Computed values

| crystal | system | method | remark | IP (average of both sides) [eV] | electron affinity averaged over both surfaces [eV] | calculated bandgap (counting any surface states) [eV] |
|---|---|---|---|---|---|---|
| free-standing (0001) film of 6 cation layers cut from layered hexagonal (P63/mmc) GaN | indexed on a 3.3 × 3.3 × 4.7 Å cell, bare | HSE06 on r2SCAN+rVV10 geometries | not checked against measurements; the k-mesh can miss a band edge | 5.67 | 2.75 | 2.9 |